First-principles data

Formula & Method & Mean electronic permittivity \\
\hline
M-Nb$_{2}$O$_{5}$ & r²SCAN & 4.80 \\